DFT results

crystal  system  theory  remark  result
the reaction Ir(cod)* → Ir* + cod* on Ir(211)  cod: 1,5-cyclooctadiene  optB88-vdW//rev-vdW-DF2  this method puts whole depositions too far uphill  energy of reaction with all species adsorbed separately 0.15 eV
H-terminated Si(001)-(2×1) with a single C atom as the dimer partner of the first atom  reaction H* + H* → H2(g) (recombinative desorption) at neighbouring atoms of two dimers in one row (Si-H and Si-H), 2.36 nm² cell  transition-state theory on rev-vdW-DF2//r2SCAN+rVV10  r2SCAN+rVV10 missed its lab check on barriers  log10 of the rate constant in s⁻¹ at 400 °C -1.5; log10 of the rate constant in s⁻¹ at 600 °C 2.1; log10 of the rate constant in s⁻¹ at 800 °C 4.4; log10 of the rate constant in s⁻¹ at 1000 °C 6.0
amorphous indium gallium zinc oxide with an atomic ratio of In:Ga:Zn = 2:2:1  In atom (bonded to 6 O at 2.09 to 2.30 Å), defect-free, quenched sample 3  r²SCAN  such values missed their lab check, which had only other elements; a learned potential made the glass  ¹¹⁵In nuclear quadrupole coupling constant (C_Q) -137 MHz; quadrupole asymmetry parameter η 0.70
scission of SiHF2* into SiF2* and H* on the (100) face of the δ phase of Ni2Si terminated by Ni (axes b < a < c)  -  harmonic transition-state theory on r2SCAN+rVV10//rev-vdW-DF2  the same calculation in rev-vdW-DF2 missed its lab check on barriers  log10 of the rate constant of the forward reaction in s⁻¹ at 200 °C 9.9; log10 of the rate constant of the forward reaction in s⁻¹ at 300 °C 10.6; log10 of the rate constant of the forward reaction in s⁻¹ at 400 °C 11.1